First-principles data

Task: estimate the r2SCAN molecular dynamics result for the recoil ejection of NH3 from the surface of H-modified TiN(100) (16.8 H nm⁻² added to the bare surface) (1.636 eV center-of-mass recoil of NH3 along the outward normal, with its N atom 0.49 Å below the highest atom and 1 N-Ti bond to the substrate, cell area 0.71 nm², T = 0 K, one trajectory) (remark: may be off, as the trajectory didn't conserve energy well).
Answer: rise of the NH3 (at 13.3 fs) 0.54 Å, rise of the NH3 (at 28.3 fs) 1.01 Å, rise of the NH3 (at 49.3 fs) 1.51 Å, rise of the NH3 (at 76.3 fs) 2.01 Å and rise of the NH3 (at 106.3 fs) 2.51 Å